## ordered ZnS0.2Se0.8 (I4/mmm, tetragonal)
BEEF-vdW results
D(E) averaged from about 0.2 eV below to about 0.2 eV above EF: 0.341 states/eV per atom

## TiNbMn2 (P4/mmm, tetragonal)
r²SCAN results
D(E) averaged from about 0.2 eV below to about 0.2 eV above EF: 0.554 states/eV per atom
mean carrier speed at the Fermi energy: 4.649 10⁵ m/s
electron spin polarization in an energy window around EF: -52.73 %
largest on-site spin moment: 0.829 μB

## Li2Cu (P4/mmm, tetragonal), in the unit cell of Ag2Cu
r²SCAN+SOC results
D(E) averaged from about 0.2 eV below to about 0.2 eV above EF: 0.358 states/eV per atom

## VRu2 (Immm, orthorhombic)
vdW-DF3-opt1 results
D(E) averaged from about 0.2 eV below to about 0.2 eV above EF: 1.398 states/eV per atom
mean carrier speed at the Fermi energy: 3.364 10⁵ m/s